CuYGeS4 in I-4 by DFT (r2SCAN) (remark: doubtful: it relaxed to a cell whose proportions differ from the given one's by over 8%) → static permittivity 14
barium yttrium oxide (Ba3Y4O9) in R3 by DFT (r2SCAN) → static permittivity 24
rubidium sodium hydride (RbNa2H3) in Immm by DFT (r2SCAN) → static permittivity 8
ordered In0.2Al0.8As0.6P0.4 in Imm2 by DFT (PBEsol) (remark: doubtful) → static permittivity 12
Sr6S5Te in C2/m by DFT (PBEsol) → static permittivity 12
Al2PAsO8 in Cmmm by DFT (PBEsol) → static permittivity 12
cadmium(II) sulfide in P4_2/mnm by DFT (r2SCAN) → static permittivity 9 [observed: CdS (P63mc): static permittivity = 10]
Ge4RuP4 in P1 by DFT (PBEsol) (remark: doubtful) → static permittivity 22